Calculated properties

HSE06+D3(BJ) predicts that Cd2ZnS2Se (Cm) has a theoretical maximum gap around the Fermi energy of 2.231 eV and a theoretical electronic gap between occupied and empty levels of 2.231 eV.

HISS predicts that Te-site P (site 2 of 4) in WMo₂Se₂Te₄ (P3m1) (1 out of 28) (remark: doubtful) has a theoretical maximum gap around the Fermi energy of 0.576 eV.

HSE predicts that O-site Cl (site 4 of 4) in YScNb₂O₈ (C2) (1 out of 16) has a theoretical maximum gap around the Fermi energy of 2.857 eV, a theoretical electronic gap between occupied and empty levels of 1.738 eV, a cell spin magnetic moment of 1 μB and a maximum atom-resolved spin moment of 0.729 μB.

TPSSh gives TiSn₃S₆Se₂ (P3m1) a theoretical maximum gap around the Fermi energy of 0.984 eV and a theoretical electronic gap between occupied and empty levels of 0.984 eV.